Calculated properties

When the H<sub>i</sub> defect in zinc-blende SiC (3C polytype, charge +1, Cs symmetry, local vibrational mode: the highest of 2, mainly a stretch of C-H) is calculated with HSE06 at r2SCAN's lattice, the harm. freq. is 2763 cm^-1.
We ran PBEsol at r2SCAN's lattice on the B<sub>Si</sub>-C<sub>i</sub> complex in Si (charge +1, C3v symmetry, local vibrational mode: the 2nd highest of 2) (remark: the structure may be metastable in r2SCAN) and found that its harmonic vibrational frequency (64-site supercell, single k-point) is 601 cm^-1.
We ran DFT (PBEsol) on the band of the antisymmetric deformation of CH3 bonded to N (8 modes per cell) at the reacting site before the step O-Hf(C5H5)(NMe2)2* → O-HfH(C5H5)(NMe2)* + MeN=CH2 (earlier: HfCp(NMe2)3 binds at O-H and loses NMe2 as HNMe2) on α-cristobalite SiO2(101) with 4.9 single silanols per nm² (1.6 nm² cell) (remark: such values missed their lab check in r2SCAN+rVV10) and found that its intensity-weighted band center in the harmonic approximation is 1415 cm^-1.
When the band of the bend of NH bonded to two Si (the lower in wavenumber of 2 such; one mode per cell) at the reacting site before the step N-H* + Hf(NEtMe)4 → N-Hf(NEtMe)3* + HNEtMe on β-Si<sub>3</sub>N<sub>4</sub>(0001) (NH<sub>2</sub>: 6.0 nm⁻², NH: 6.0 nm⁻²) (slab model with a cell area of 1.5 nm²) is calculated with rev-vdW-DF2 (remark: such values missed their lab check in r2SCAN+rVV10), the harm. freq. is 785 cm^-1.
When the band of the antisymmetric Mo-F stretch of F bonded to Mo (mixed with the skeletal bend at Al bonded to six O; one mode per cell) at the reacting site after the step O-H* + O-MoF5* → (O)2MoF4* + HF (earlier: MoF6 binds at O-H and loses F as HF) on hydroxylated alpha-Al<sub>2</sub>O<sub>3</sub> (0001) carrying 15.3 × 10¹⁴ bridging OH/cm² (slab model with a cell area of 1.4 nm²) is calculated with DFT (PBEsol) (remark: such values missed their lab check in r2SCAN+rVV10; the product may have lower forms; less sure, as it couples to atoms that were held), the harm. freq. is 439 cm^-1.
We ran ωB97X-D3(BJ) on gaseous PtOF2⁻ (doublet, anion of: difluorooxoplatinum) and found that its harmonic frequency 1 of 6 (lowest to highest) is 93 cm^-1, its harmonic frequency 2 of 6 (lowest to highest) is 183 cm^-1, its harmonic frequency 3 of 6 (lowest to highest) is 308 cm^-1, its harmonic frequency 4 of 6 (lowest to highest) is 500 cm^-1, its harmonic frequency 5 of 6 (lowest to highest) is 574 cm^-1 and its harmonic frequency 6 of 6 (lowest to highest) is 870 cm^-1.
When C on O's site next to Sr on Hf's site in monoclinic HfO2 (P21/c) (charge -2, at a 3-fold site of O, C1 symmetry, local vibrational mode: the only one, an asymmetric Hf-C-Hf stretch) is calculated with r2SCAN meta-GGA (remark: its lab check passed, but had no case like this), the harm. freq. is 894 cm^-1 and the harmonic vibrational wavenumber after ¹²C → ¹³C isotopic substitution of the defect's C is 865 cm^-1.
When the band of the Ge-Si stretch of Si bonded to three C and Ge (mixed with the motion of the slab's own bonds; one mode per cell) at the reacting site after the step Ge-H* + SiMe3(NMe2) → Ge-SiMe3* + HNMe2 on H-terminated Ge(100)-(2×1) (one H per dimer atom) (slab model with a cell area of 1.3 nm²) is calculated with DFT (PBEsol) (remark: the product may have lower forms), the harm. freq. is 328 cm^-1.